Q: What does LDA give for CrVO4-type AlPO4 (remark: doubtful: it includes the strain energy of another functional's geometry)?
A: The ΔHf is -2.93 eV atom⁻¹.
When AlPO4 (phase not stated) is measured, the formation enthalpy is -1733.8 kJ/mol (single crystal, 298 K).